Simulation summary

When the Al_B–B_N complex in h-boron nitride (at the measured lattice, charge +3, spin 1/2, about Cs symmetry, nucleus: B with 3 N at 1.56 to 1.57 Å and 1 Al at 2.13 Å, part of the defect and with the most spin) is calculated with PBEsol on HSE06 geometries, the isotropic ¹¹B hyperfine coupling constant is 116 MHz, the b(¹¹B) (A∥ = a + 2b) is 29.8 MHz, the C_Q(¹¹B) is -0.34 MHz and the net unpaired spin inside the atomic Voronoi polyhedron is 0.429 electrons.